Calculated properties

With rev-vdW-DF2, we obtain for the loss of one H atom from adsorbed COH to the Al/Ru-terminated RuAl(110) surface, leaving CO* and H* (remark: this method missed its lab check) an activation barrier from the adsorbed reactant of 0.86 eV.
With r2SCAN+rVV10//rev-vdW-DF2, we obtain for the reaction Hf(NH2)F4* → Hf(NH)F4* + H* on Hf/N-terminated HfN(100) (remark: the same calculation in rev-vdW-DF2 missed its lab check) an activation barrier from the adsorbed reactant of 1.28 eV.
Calculations on the reaction Al(Me-amd)I* → Al(Me-amd)* + I* on Al/Cu-terminated η2-CuAl(001) (axes b < c < a) (Me-amd: N,N'-dimethylacetamidinate) with RPBE//rev-vdW-DF2 (remark: the saddle has no imaginary mode on a rigid slab) yield an activation barrier from the adsorbed reactant of 0.77 eV.
With r2SCAN+rVV10//rev-vdW-DF2, we obtain for the reaction AlH2(hfac)* → AlH(hfac)* + H* on Al/Cu-terminated θ-CuAl2(101) (hfac: hexafluoroacetylacetonate) (remark: the same calculation in rev-vdW-DF2 missed its lab check; the barrier may be too low, as DFT didn't follow the whole path) an activation barrier from the adsorbed reactant of 0.32 eV and an energy of the transition state relative to the gas-phase reactant of -2.06 eV.
With RPBE//rev-vdW-DF2, we obtain for Ta(NH3)Cl2* + CH3* formation from Ta(CH3)(NH3)Cl2* on the (10-11) plane of ε-TaN with a terminating N layer an activation barrier from the adsorbed reactant of 0.62 eV.
With RPBE//rev-vdW-DF2, we obtain for the loss of one H atom from adsorbed CH3CH2CH2 to the Rh(100) surface, leaving CH3CH2CH* and H* an activation barrier from the adsorbed reactant of 0.31 eV.
With r2SCAN+rVV10//rev-vdW-DF2, we obtain for the bond-breaking step HCHO* → CH2* + O* on bromine-precovered molybdenum (110), 6.2 Br nm⁻² (slab area 1.12 × 10⁻¹⁴ cm² per cell) (remark: the same calculation in rev-vdW-DF2 missed its lab check on clean surfaces' barriers) an activation barrier from the adsorbed reactant of 0.32 eV, a reverse activation barrier from the separately adsorbed products of 2.24 eV and an energy of the transition state less that on the clean surface, both relative to the gas of 0.56 eV.
Calculations on the reaction Al(N(CH3)2)3* → Al(N(CH3)2)2* + N(CH3)2* on Al-terminated D023-ZrAl3(110) with optB88-vdW//rev-vdW-DF2 (remark: the same calculation in rev-vdW-DF2 missed its lab check) yield an activation barrier from the adsorbed reactant of 0.61 eV and an energy of the transition state relative to the gas-phase reactant of -2.31 eV.
Calculations on the reaction Si2Cl6* → 2 SiCl3* on Ni/Si-terminated NiSi(111) precovered with 1.9 acac per nm² (1.54 nm² cell, acac: acetylacetonate) with optB88-vdW//rev-vdW-DF2 (remark: the same calculation in rev-vdW-DF2 missed its lab check on clean surfaces' barriers; DFT didn't follow the whole path; further bonds break past the saddle) yield an activation barrier from the adsorbed reactant of 1.12 eV and an energy of the transition state relative to the gas-phase reactant of 0.25 eV.
With r2SCAN+rVV10//rev-vdW-DF2, we obtain for the reaction Ir(cod)(Cp)* → Ir(cyclo[CCHCHCHCH])(cod)* + H* on Ir(211) precovered with 5.5 H per nm² (1.82 nm² cell, cod: 1,5-cyclooctadiene) (remark: the same calculation in rev-vdW-DF2 missed its lab check on clean surfaces' barriers; an adsorbate's ring lies on the surface, and has nearly left its metal; the barrier may be far too high, as the path may not begin at the reactant's lowest pose) an activation barrier from the adsorbed reactant of 0.47 eV.
With RPBE//rev-vdW-DF2, we obtain for dissociation of adsorbed SiHI2 into SiHI* and I* on the Ru/Si-terminated (110) surface of CsCl-type RuSi at an extra Si precoverage of 14.4 nm⁻² (slab area 0.97 × 10⁻¹⁴ cm² per cell) an activation barrier from the adsorbed reactant of 0.41 eV and an energy of the transition state less that on the clean surface, both relative to the gas of 0.81 eV.
With optB88-vdW//rev-vdW-DF2, we obtain for Ru(CH2CHCHCH2)(CO)3* dissociation into Ru(CO)3* and CH2CHCHCH2* on Ru(0001) with 7.5 preadsorbed CO per nm² (slab area 1.59 × 10⁻¹⁴ cm² per cell) (remark: the same calculation in rev-vdW-DF2 missed its lab check on clean surfaces' barriers; the saddle has no imaginary mode on a rigid slab) an activation barrier from the adsorbed reactant of 1.39 eV and an energy of the transition state relative to the gas-phase reactant of -1.45 eV.
With rev-vdW-DF2, we obtain for the reaction MoH(Cp)* → Mo(Cp)* + H* on Mo/Si-terminated tetragonal MoSi2(110) (remark: this method missed its lab check; the top lies below the separated reactants or products) an activation barrier from the adsorbed reactant of 0.76 eV.
Calculations on the reaction H2* → 2 H* on Al/Rh-terminated RhAl(110) precovered with 15.8 Al per nm² (slab area 1.01 × 10⁻¹⁴ cm² per cell) with r2SCAN+rVV10//rev-vdW-DF2 (remark: the same calculation in rev-vdW-DF2 missed its lab check on clean surfaces' barriers; the surface itself rearranges) yield an activation barrier from the adsorbed reactant of 0.94 eV, a reverse activation barrier from the separately adsorbed products of 0.92 eV and an energy of the transition state relative to the gas-phase reactant of 0.91 eV.
Calculations on SiH4* → SiH3* + H* on the Si-terminated CoSi2(111) surface with 0.7 iPr-DAD/nm² preadsorbed (1.49 nm² cell, iPr-dad: 1,4-diisopropyl-1,4-diazabutadiene) with RPBE//rev-vdW-DF2 (remark: DFT didn't follow the whole path; the reactant is unbound in this method, so this means little) yield an activation barrier from the adsorbed reactant of 0.46 eV.
With r2SCAN+rVV10//rev-vdW-DF2, we obtain for the reaction Pt(CH3)3(Cp)* → Pt(CH2)(CH3)2(Cp)* + H* on Si-terminated PtSi(011) (axes b < a < c) precovered with 2.5 H per nm² (slab area 1.58 × 10⁻¹⁴ cm² per cell) (remark: the same calculation in rev-vdW-DF2 missed its lab check on clean surfaces' barriers) an activation barrier from the adsorbed reactant of 0.99 eV and an energy of the transition state less that on the clean surface, both relative to the gas of -0.12 eV.